{"compound": "MeOH adsorbed on bare monoclinic ZrO2(001)", "system": "molecular adsorption, coverage 0.93 nm⁻²", "method": "rev-vdW-DF2//r²SCAN+rVV10", "remark": "the surface is metastable, as it has a lower form; at best metastable, as a reacted form is lower in r2SCAN+rVV10", "E_ads (negative for stable adsorption) [eV]": -1.51}
{"compound": "Si vacancy with added 3 H near the interface of HfO2/SiO2 on Si0.75Ge0.25(001) strained to Si", "system": "3.1 Å into the Si0.75Ge0.25 from interface 1, its upper (001) face against SiO2", "method": "HISS", "remark": "one site in one model; not checked against measurements", "total binding energy with respect to 3 isolated H atoms (positive = stable), with the charge state held at +1 [eV]": 9.89, "total binding energy with respect to 3 isolated H atoms (positive = stable), with the charge state held at 0 [eV]": 9.93, "energy gained on binding 3 isolated hydrogen atoms, Fermi level at the VBM of Si0.75Ge0.25 [eV]": 9.89}
{"compound": "Sn_6/SiO2(101) (α-cristobalite, 2.4 OSiMe3 nm⁻², 2.4 OH nm⁻²)", "system": "most stable configuration found, no reaction with the surface", "method": "HSE06+D3(BJ)//r²SCAN+rVV10", "remark": "the same calculation in r2SCAN+rVV10 missed its lab check; may include a change of the surface itself", "E_bind per atom, free-atom reference (positive = stable) [eV]": 2.77}
{"compound": "the reaction Al(CH3)2Cl* → Al(CH3)2* + Cl* on Al-terminated θ-CuAl2(001) precovered with 2.2 Me-amd per nm²", "system": "1.83 nm² cell, Me-amd: N,N'-dimethylacetamidinate", "method": "harmonic transition-state theory on RPBE//rev-vdW-DF2", "remark": "the layer rearranges into a lower form than its reference; the layer has a lower arrangement that the search missed; counts from the reactant's rearranged layer; the top may be too high, as its layer is in a higher form than the reactant's; may be too fast, as any rise to the separated fragments isn't counted", "log10(k1/s⁻¹), forward step, T = 200 °C": 8.3, "log10(k1/s⁻¹), forward step, T = 300 °C": 9.1, "log10(k1/s⁻¹), forward step, T = 400 °C": 9.7}
{"compound": "amorphous In-Ga oxide (In:Ga = 1:2)", "system": "In atom (with a share of the trapped electrons; neighbours O at 2.11, 2.32, 2.35, 2.39 and 2.44 Å; nearest metal In at 2.86 Å; 2.84 Å from the defect) at interstitial H (charge -1; as a hydroxyl; nearest metals Ga at 2.5 Å, Ga at 2.5 Å, Ga at 2.5 Å, Ga at 2.6 Å and In at 2.8 Å)", "method": "DFT-r2SCAN", "remark": "such values missed their lab check, which had only other elements; a learned potential made the glass; metals trap two of the electrons, and in HSE06 such forms are almost never as stable as charge +1; includes a lasting rearrangement of the glass", "indium-115 quadrupolar coupling C_Q [MHz]": -343, "asymmetry parameter of the nuclear quadrupole interaction": 0.39}
{"compound": "single Fe adatom on 4H-SiC(0001), with one H on each top Si atom", "method": "rev-vdW-DF2", "remark": "the same calculation in r2SCAN+rVV10 missed its lab check on metal adatoms", "E_ads (vs. isolated atom, negative = bound) [eV]": -2.072}
{"compound": "β-Si3N4(0001) surface with 6.0 NH2/nm² and 6.0 NH/nm²", "system": "reaction N-H* + N-Ga(NH2)2* → (N)2Ga(NH2)* + NH3 (condensation; following N-H* + GaMe3 → N-GaMe2* + CH4 and then N-GaMe2* + NH3 → N-GaMe(NH2)* + CH4 and then N-GaMe(NH2)* + NH3 → N-Ga(NH2)2* + CH4; the grafted Ga is bonded to one N and one NH2 of the surface), 1.50 nm² supercell", "method": "r²SCAN+rVV10", "remark": "not checked against measurements; a higher saddle may lie on the way; the path ends above the lowest product, and the step's own rise may be far lower; the saddle covers only part of the step", "largest energy rise from any state to any later state along the reaction coordinate, including product desorption [eV]": 1.02}
{"compound": "amorphous HfO2 with 6.7 OH per nm², then modified (added HCl: 6.7 per nm²)", "system": "recoil ejection of H3O from the surface, kick along the outward normal to the group H3O as a whole, which has no covalent bonds to the surface and whose O lies 0.41 Å below the highest atom, 1.19 nm² cell at 0 K, one trajectory after a recoil of 3.361 eV, the departing fragment being the kicked atoms with any ligands that hung on them, less any that have broken away", "method": "r²SCAN molecular dynamics", "remark": "may be off, as the trajectory didn't conserve energy well; a learned potential made the glass", "E⊥ of the departing fragment at 8.8 fs [eV]": 3.07, "E⊥ of the departing fragment at 18.9 fs [eV]": 2.43, "E⊥ of the departing fragment at 29.31 fs [eV]": 1.73, "E⊥ of the departing fragment at 43.31 fs [eV]": 0.93, "E⊥ of the departing fragment at 66.65 fs [eV]": 0.31, "E⊥ of the departing fragment at 86.06 fs [eV]": 1.10}
{"compound": "interstitial O near the a-ZrO2/a-Al2O3 interface", "system": "1.5 Å from interface 1 in the amorphous Al2O3 layer, with 1 Al and 3 Zr nearest neighbors at charge +2 versus 3 Al and 1 Zr at charge -2", "method": "DFT-HSE06", "remark": "one site in one model; includes a wider rearrangement of the stack; not converged with the cell's size; this method missed its lab check", "effective Hubbard correlation energy U of the defect at charge -1 [eV]": -1.82}
{"compound": "otherwise bare GaAs(111)A-(2 × 2) surface", "system": "reaction C2H5* → C2H5(g) (desorption of a radical) at a surface Ga atom, with a bare neighbouring As atom, 1.66 nm² surface cell", "method": "r²SCAN+rVV10", "r_Ga-C of the bond to be broken, before breaking [Å]": 1.99}
{"compound": "a bilayer of α-In2Se3-type In2Te3 (fourfold side up) on α-In2Se3-type In2Te3 (fourfold side down) sliding from AbBcA BaCcB to AbBcA CbAaC stacking", "system": "sites lettered from the bottom, anions in capitals", "method": "DFT (LDA)", "remark": "not checked against measurements", "monolayer 2D elastic constant C11 [N/m]": 58.1, "monolayer 2D elastic constant C12 [N/m]": 25.3}
{"compound": "SiH3Cl(ads) → SiH2Cl(ads) + H(ads) on Si-terminated NbSi2(10-12), CH3O-precovered at 7.8 nm⁻²", "system": "surface cell area 1.53 nm²", "method": "harmonic transition-state theory on rev-vdW-DF2", "remark": "this method missed its lab check on clean surfaces' barriers; the surface itself rearranges; the layer rearranges into a higher form than its reference, and a lower one may exist; the barrier may be far too high, as the top wasn't joined to the reactant; no saddle, as the path falls straight to the products", "300 °C reverse rate constant per site at unit coverages, log10(k/s⁻¹)": 6.0, "log10 of the reactive sticking probability at 300 °C, assuming no blocking by the layer": -9.5}
{"compound": "Ge (Fd-3m) doped with 1.56 at.% substitutional Zn (6.8×10²⁰ cm⁻³)", "system": "periodic neutral impurities, r2SCAN lattice of the undoped host, spin-orbit coupling neglected, conduction band minimum taken at the L point", "method": "TASK on r²SCAN geometries", "remark": "not checked against measurements", "impurity potential seen by holes 0.38 eV from EV at a crystal momentum transfer of 0.55 Å⁻¹ (rms matrix element × V_cell) [eV Å³]": 140}
{"compound": "polar orthorhombic (Pca21) ZrO2 with Ce on 12.5% of the cation sites", "system": "(111) film at +2% biaxial strain, one quasi-random Zr28Ce4O64 cell, uniform polarization reversal with the polar and spacer layers swapping roles", "method": "r²SCAN+rVV10", "average relative displacement of anions and cations on polarization reversal [Å]": 0.481, "anion effective charge Z_eff averaged over its displacement [e]": -1.94}
{"compound": "gaseous MoO2Cl2", "system": "name: dichlorodioxomolybdenum", "method": "G0W0@ωB97X-D3(BJ)//ωB97X-D3(BJ)", "remark": "not checked against measurements", "EB of occupied level 1 (numbered from the HOMO, degenerate levels grouped) [eV]": 12.3, "EB of occupied level 2 (numbered from the HOMO, degenerate levels grouped) [eV]": 12.4, "EB of occupied level 3 (numbered from the HOMO, degenerate levels grouped) [eV]": 12.8, "EB of occupied level 4 (numbered from the HOMO, degenerate levels grouped) [eV]": 13.3, "EB of occupied level 5 (numbered from the HOMO, degenerate levels grouped) [eV]": 14.0, "EB of occupied level 6 (numbered from the HOMO, degenerate levels grouped) [eV]": 14.7}
{"compound": "fluorine at a Σ3 (112)[1-10] symmetrical tilt grain boundary in face-centered cubic aluminum", "system": "with 1.28 solute atoms per square nanometre", "method": "DFT-r2SCAN", "remark": "this method missed its lab check", "segregation energy at the most favorable segregation site, referenced to the lowest-energy bulk Al site (negative means segregation is favorable) [eV]": -0.53}